| compound | space group | case | functional | remark | formation energy [eV] |
|---|---|---|---|---|---|
| Al₁₀MnTa | P312, No. 149 | neutral Al vacancy (site 2 of 5), 36-atom cell, from the pure elements | DFT-PBE | doubtful: it includes the strain energy of another functional's geometry | 1.36 |
| ClFeP | Pmn2₁, No. 31 | neutral Cl vacancy, 24-atom cell, from the pure elements | DFT-PBE | - | 2.11 |
| ordered Ga₀.₇₅Al₀.₂₅Sb | Pmm2, No. 25 | neutral Ga vacancy (site 1 of 2), 32-atom cell, from the pure elements | DFT-PBE | doubtful: it includes the strain energy of another functional's geometry | 1.56 |
| BiSb₃Te₆ | P1, No. 1 | neutral Sb vacancy (site 3 of 3), 30-atom cell, from the pure elements | PBE+D3(BJ) | doubtful | 1.70 |
| Al₃N₂P | P3m1, No. 156 | neutral N vacancy (site 1 of 4), 36-atom cell, from the pure elements | PET-OMat-S (machine-learned potential) | - | 4.85 |
| C₆Si₅Ti | P3m1, No. 156 | neutral H in an interstitial position, 48-atom cell, from the pure elements | DFT-PBEsol | - | 0.50 |
| Si₂Ta | P3₂12, No. 153 | neutral Si vacancy, 27-atom cell, Ta-rich | MACE-MPA-0 (machine-learned potential) | - | 1.13 |
| MoP | P3m1 | neutral Mo vacancy, 36-atom cell, Mo-rich | DFT-PBEsol | - | 2.42 |
| ordered In₀.₅Ga₀.₅P₀.₅Sb₀.₅ | R3m, No. 160 | neutral Ga vacancy, under -0.75% of biaxial strain in the (0001) plane (on the ordered crystal's own axes), 28-atom cell, from the pure elements | MACE-MPA-0 (machine-learned potential) | - | 1.30 |
| Cu₂O | Pn3̄m, No. 224 | neutral O vacancy, 48-atom cell, O-rich | DFT-PBE | doubtful | 2.18 |
| La₂O₃ | P6/mmm, No. 191 | neutral La vacancy, under +2% of biaxial strain in the (0001) plane, 30-atom cell, La-rich | AM05 | doubtful: it includes the strain energy of another functional's geometry | 10.33 |
| CsCl-type MgPd | Pm3̄m, No. 221 | neutral Mg-on-Pd antisite defect, 32-atom cell, Mg-rich | SCAN | doubtful: it includes the strain energy of another functional's geometry | -0.41 |